Crystal, Symmetry, Functional, ΔE(VB1–VB2) [eV]
Rb3Sc2Cl9, R-3c, r2SCAN+rVV10, 0.09
C₆O₃N₆, P6₃/m, r2SCAN+rVV10, 0.00
CdKCsCl₄, P2₁/m, r2SCAN+rVV10, 0.00
ReK₂RbCs₂O₆, C2/m, r2SCAN, 0.01
Ba₂SeF₂, Fddd, r2SCAN+rVV10, 0.00
AuCa₂P, R3m, r2SCAN+rVV10, 0.00
Sm₂Te₂S, Cmcm, r2SCAN+rVV10, 0.47
Ni₃Rb₂Te₄, Fmmm, r2SCAN+rVV10, 0.52
PrV₂O₉I, Pbcm, r2SCAN, 0.00
Ra₂OAtF, C2/m, r2SCAN+rVV10, 0.00
C₁₃H₁₅Cl₂NO₂, P1̄, r2SCAN+rVV10, 0.26
BeCdS₂, Pna2₁, r2SCAN, 0.00
GaBiTe₃, P2₁/m, r2SCAN+rVV10, 0.32
calcium metaniobate (CaNb₂O₆), P3̄1m, r2SCAN, 0.00
RbHTe, Amm2, r2SCAN+rVV10, 0.03
TbSm₃Li₄Te₈, R3̄m, r2SCAN+rVV10, 0.03
C₁₀H₁₂N₂O₇, P1, r2SCAN+rVV10, 0.05
Tl₂SHCl, P2₁/m, r2SCAN+rVV10, 0.24
YTaNi2Sn2, Pmn21, r2SCAN, 0.01
Rb₅SbO₄F₂, Amm2, r2SCAN, 0.02
Ba2Ag2SbP, P-6m2, r2SCAN+rVV10, 0.00
RbPCl₆, C2/c, r2SCAN+rVV10, 0.02
RaSi₇P₁₀, P1, r2SCAN, 0.28
barium carbonate (BaCO₃), C2/m, r2SCAN, 0.13